DFT results

Ca2LaAu in Cmcm by r2SCAN -> magnetic moment 0.05 μB/atom
Ga1 Mo1 Ti1 V1 in F-43m by r2SCAN -> magnetic moment 0.06 μB/atom